Computed values

compound & symmetry & theory & shortest Nb–O bond length [Å] & shortest Na–O bond length [Å] & shortest K–O bond length [Å] \\
\hline
K2NaNbO4 & I-4 & r²SCAN & 1.86 & 2.27 & 2.59 \\